{"formula": "alpha-Al2O3", "sg": "R-3c", "case": "N on O's site next to a vacancy of Al, charge -1, spin 1/2, about C1 symmetry, nucleus: Al with 5 O at 1.76 to 2.10 Å and 1 N at 2.01 Å, 2.01 Å from the atom with the most spin", "xc": "HSE", "remark": "the isotropic part lacks core polarization", "smallest-magnitude principal value of the ²⁷Al hyperfine tensor [MHz]": -18.8, "aluminum-27 A-tensor principal value ranked second by magnitude [MHz]": -21.0, "principal ²⁷Al hyperfine coupling of largest magnitude [MHz]": -21.4}
{"formula": "gas-phase DEA reaction BH2(CO) + e⁻ → BH(CO) + H⁻", "xc": "r2SCAN-D4//ωB97X-D3(BJ)", "remark": "not checked against measurements", "E_th (thermochemical, 0 K) [eV]": 3.01}
{"formula": "non-crystalline Si3N4 with 4.3 surface NH2 and 4.3 surface NH per square nanometer", "case": "reaction [CHO2]* + MoCl5 → Cl* + [CHO2]MoCl4 at a full inhibitor layer of HCOOH (bound by HCOOH + NH2* → CHO2* + NH3; 4.3 per nm²), less one molecule per cell,, supercell area of 1.16 nm²", "xc": "optB88-vdW//r2SCAN+rVV10", "remark": "not checked against measurements; an unconfirmed saddle; its edge-sharing tetrahedra may be unusually reactive; one patch of a glass that a learned potential made; the slab has a lower form", "E_TS − E(separated reactants) [eV]": 0.33, "activation barrier from the adsorbed state [eV]": 1.67}
{"formula": "interstitial F in amorphous In-Ga-Zn oxide (In:Ga:Zn = 10:1:1)", "case": "mean over sites, Fermi level at the conduction band minimum, against ½F2", "xc": "r²SCAN", "remark": "a learned potential made the glass; not checked against measurements", "defect formation energy E^f[X^q] for q = -1 [eV]": -2.87}
{"formula": "NHNH/Ru(10-11) adsorption system", "xc": "rev-vdW-DF2", "closest N(ads)–Ru(surf) contact [Å]": 2.08, "r(N–H) within the adsorbate [Å]": 1.03, "adsorbate N–N bond length [Å]": 1.43}
{"formula": "otherwise hydrogen-covered silicon (001)-(2×1) surface with SB steps in the rebonded configuration", "case": "reaction SiCl2(g) → SiCl2* (addition to dangling bonds; the Si atom bridges the two sites) at the two atoms of the upper terrace's last dimer (bare Si and bare Si), surface supercell of 4.73 nm²", "xc": "HSE06-D3(BJ)//r2SCAN+rVV10 with a ωB97M-V cluster correction", "remark": "not checked against measurements", "E_rxn (product vs. separated reactants) [eV]": -2.54}
{"formula": "amorphous Al3Ir", "case": "melt-quenched", "xc": "GGA-PBEsol", "remark": "a learned potential made the glass", "D(E_F) [states/(eV atom)]": 0.28, "energy above the P63/mmc crystal [eV/atom]": 0.160}
{"formula": "second transition state in the aqueous cleavage of the Ti-N bond of Ti(OH)3-NHTi(OH)3 (a cluster model of the oxidised surface of a nitride of Ti) by HO2⁻ (keeping its O-O bond)", "case": "3 further explicit waters, etchant at 1 mol/L, a path on which the metal first binds the new group; at this point: 2 H transfers", "xc": "ωB97M-V/SMD//B3LYP-D4", "WBI of the Ti–N bond to the leaving group": 0.40, "IAO charge on the central Ti atom [e]": 1.37, "IAO atomic charge on the departing N atom [e]": -0.96}
{"formula": "hydroxylated monoclinic ZrO2(001) with 7.5 bridging OH/nm²", "case": "reaction O-H* + Ti(OiPr)4 → O-Ti(OiPr)3* + iPrOH (first ligand exchange), surface supercell of 1.07 nm²", "xc": "transition-state theory on ωB97M-V//r2SCAN+rVV10", "remark": "r2SCAN+rVV10 missed its lab check on barriers; crowded by its periodic images; the products lie above the transition state", "log10[k(100 °C)/s⁻¹], starting from the adsorbed state": 10.0, "log10[k(200 °C)/s⁻¹], starting from the adsorbed state": 10.5, "log10[k(300 °C)/s⁻¹], starting from the adsorbed state": 10.9, "log10[k(400 °C)/s⁻¹], starting from the adsorbed state": 11.1}
{"formula": "monoclinic HfO2(-111) hydroxylated to 2.3 bridged and 2.3 terminal OH groups/nm²", "case": "C atom (bonded to 3 H and Si; one of 3 alike) of intact adsorbed SiMe3(OMe), coverage = 0.76/nm2", "xc": "r2SCAN ΔSCF on r2SCAN+rVV10 geometries", "remark": "not checked against measurements; at best metastable, as a reacted form is lower", "core-level C 1s binding-energy shift (relative to C bonded to 3 H and Si in gaseous SiMe3(OMe)) [eV]": 0.03, "initial-state part of the C 1s shift (relative to C bonded to 3 H and Si in gaseous SiMe3(OMe)) [eV]": 0.90, "final-state (screening) part of the C 1s shift (relative to C bonded to 3 H and Si in gaseous SiMe3(OMe)) [eV]": -0.87}
{"formula": "CF2O* → CFO* + F* on Rh(211)", "xc": "harmonic transition-state theory on r2SCAN+rVV10//rev-vdW-DF2", "remark": "the same calculation in rev-vdW-DF2 missed its lab check on barriers; the slab's lower magnetic state isn't used", "log10 of the rate constant of the forward reaction in s⁻¹ at 200 °C": 10.5, "log10 of the rate constant of the forward reaction in s⁻¹ at 300 °C": 11.0, "log10 of the rate constant of the forward reaction in s⁻¹ at 400 °C": 11.3, "log10(k_rev/s⁻¹) at 300 °C, per site at unit coverages": 0.7, "log10 of the reaction probability per gas-surface collision at 300 °C": 0.0}
{"formula": "zinc-blende GaAs", "case": "carbon atom occupying a gallium lattice site", "xc": "HSE", "remark": "this method missed its lab check on levels", "zero-phonon line energy E_ZPL for capture of a hole by the defect with charge 0 [eV]": 1.06, "d_FC (hole capture, initial charge state 0) [eV]": 0.18, "mean phonon energy of the q → q + 1 hole-capture transition with q = 0 [meV]": 26, "lower limit of the Huang-Rhys parameter for hole capture at q = 0": 6.9, "classical barrier ΔE_b for non-radiative hole capture in the 0 charge state [eV]": 1.07, "emission peak energy for radiative hole capture in charge state 0 [eV]": 0.88}